r²SCAN gives rhombohedral Pb2MgSn2S5 (R-3m) a ΔHf of -0.73 eV/atom.
LDA gives infinite-layer CaCuO2 (uniaxial strain ε = -0.75% along [110]) a lowest q = 0 optical phonon frequency ν_opt (minus sign if imaginary) of 149.3 cm-1.
GGA-PBEsol gives cubic Cu3SbS4 (P-43m) a density of states within about 0.2 eV of the Fermi energy of 0.283 states/eV per atom, a G_VRH of 25.59 GPa, a Young's modulus (Voigt–Reuss–Hill average) of 69.53 GPa, an elastic constant C11 of 104.5 GPa, an elastic constant C12 of 70.92 GPa and an elastic constant C44 of 33.95 GPa.
GGA-PBEsol predicts that SrPdP (P63/mmc) has an elastic constant C33 of 106.0 GPa, an elastic constant C44 of 33.32 GPa, a polarization-averaged intraband plasma energy of 4.792 eV, an ab-plane unscreened plasma frequency of 5.814 eV, a ⟨ρλ⟩ (orientational average) of 15.72 10⁻¹⁶ Ω m² and a basal-plane ρλ of 11.12 10⁻¹⁶ Ω m².
PET-OMat-S (machine-learned potential) gives tetragonal ordered GaAs0.8Sb0.2 (I-4m2) a volume per atom of 25.0 Å3/atom.
GGA-PBEsol gives trigonal CsLiZrF6 (P312) (remark: without LO-TO splitting) an ω_max(Γ) of 568 cm-1.
optB86b-vdW predicts that hexagonal AgCuCo2O4 (P-6m2) has an electron effective mass of 0.61 m_e.
r²SCAN+SOC predicts that orthorhombic Ta4PdPt5 (Amm2) has a volume per atom of 15.9 Å3/atom.
MACE-MPA-0 (machine-learned potential) gives tetragonal BaMgO2 (P4/nmm) (remark: doubtful: the cell is unstable against strain in DFT) an elastic constant C11 of 88.00 GPa, an elastic constant C12 of 152.6 GPa, an elastic constant C13 of 37.92 GPa, an elastic constant C33 of 150.5 GPa and an elastic constant C44 of 35.27 GPa.
HSE predicts that Hg2Zn3S2Te3 (Imm2) has a calculated minimum direct band gap of 0.704 eV.
PET-OMat-S (machine-learned potential) predicts that Ca4Co4BCSi2 (C2/m) has a polycrystalline shear wave velocity of 2.922 km s⁻¹ and an elastic-constant Debye temperature TD of 374.8 K.
PET-OMat-S (machine-learned potential) gives tetragonal Pt2AgIn (P4/mmm) a compression modulus of 151 GPa.
GGA-PBEsol predicts that orthorhombic Pt2PdGa (Fmmm) has an elastic-constant Debye temperature TD of 270.2 K.
vdW-DF-cx predicts that orthorhombic N (Cmcm) (uniaxial strain ε = -1.5% along [010]) has a volume per atom of 17.9 Å3/atom.
PET-OMat-S (machine-learned potential) predicts that monoclinic AgTaWMo (Pm) has a G_VRH of 58.08 GPa, a Young's modulus (Voigt–Reuss–Hill average) of 157.7 GPa, a Poisson's ratio νH in the Hill approximation of 0.358, a longitudinal sound velocity vl (polycrystalline) of 4.340 km s⁻¹, a polycrystalline shear wave velocity of 2.042 km s⁻¹ and an elastic-constant Debye temperature TD of 266.4 K.
HSE predicts that rhombohedral ordered In0.6Ga0.2Al0.2N (R3m) has a calculated band gap of 1.30 eV.
r²SCAN predicts that monoclinic ordered LiGaSe1.5Te0.5 (C2) (biaxial ε∥ = +1%, (010) plane) (remark: without LO-TO splitting) has an ω_max(Γ) of 333 cm-1.
HISS predicts that V2ZrS5Te (P3m1) has a magnetic moment of 0.22 μB per atom.
PET-MAD-S 1.6 (machine-learned potential) gives Li3SbSe3S (Cm) a ΔHf of -0.92 eV/atom.
QSGW gives cubic LiScAuTl (F-43m) a calculated band gap of 0.27 eV.
GGA-PBEsol gives rhombohedral Hf3N4 (R-3m) (remark: without LO-TO splitting) an ω_max(Γ) of 718 cm-1.
WC predicts that monoclinic ordered Y2Co2In0.5Ga0.5 (C2/m) (remark: doubtful: it includes the strain energy of another functional's geometry) has a mixing energy relative to Y2Co2Ga and Y2Co2In in the Immm structure of 14.95 meV per atom.
PET-OMAD-S (machine-learned potential) gives monoclinic MgCdHgTe3 (Cm) a ΔHf of -0.44 eV/atom.
r²SCAN predicts that Mo5As2P3 (P-6m2) has a density of states within about 0.2 eV of the Fermi energy of 0.432 states/eV per atom.
PET-OMat-S (machine-learned potential) gives monoclinic CaGa3Ge (Cm) a lowest q = 0 optical phonon frequency ν_opt (minus sign if imaginary) of 45.16 cm-1.
MS-B86bl gives Sc2SiSe (P4/mmm) a density of states within about 0.2 eV of the Fermi energy of 0.221 states/eV per atom and a mean magnitude of the group velocity on the Fermi surface of 4.892 10⁵ m/s.
GGA-PBEsol gives orthorhombic GaBAsSb (Pmm2) (at 6 GPa) a density of states within about 0.2 eV of the Fermi energy of 0.071 states/eV per atom.
r²SCAN+D3(BJ)-ATM gives GaNbO4 (Pnc2) a ΔHf of -2.57 eV/atom.
GGA-PBEsol predicts that GaAlAsSb (Pmc21) has a volume per atom of 25.7 Å3/atom.
mTASK predicts that trigonal HgAlTeBr (P3m1) (remark: doubtful) has a hole conductivity effective mass (directional harmonic mean) of 1.389 m_e.
SevenNet-0 (machine-learned potential) predicts that RbRhTe2 (R-3m) has a lowest q = 0 optical phonon frequency ν_opt (minus sign if imaginary) of 48.48 cm-1.
r²SCAN+D4 predicts that CsBrF2 (Pnnm) (at 2 GPa) (remark: without LO-TO splitting) has an ω_max(Γ) of 450 cm-1.